Calculated properties

transition-state theory on r2SCAN+rVV10 run on Si(111) with one H on each top Si atom, etch step (*Si)2Si(OH)2 + H2O(g) + NH3(g) → (*Si)Si(OH)3 + *SiH + NH3(g) (H2O breaking the Si-Si back bond, with NH3 as the proton's relay; once the site has reacted with 1 H2O), 1.15 nm² slab cell (remark: this method missed its lab check on barriers; a higher saddle may lie on the way) finished: log10 of the rate constant of crossing the barrier in s⁻¹ (from the adsorbed state, 25 °C) = -3.6, log10 of the rate constant of crossing the barrier in s⁻¹ (from the adsorbed state, 250 °C) = 3.0, log10 of the rate constant of crossing the barrier in s⁻¹ (from the adsorbed state, 600 °C) = 6.5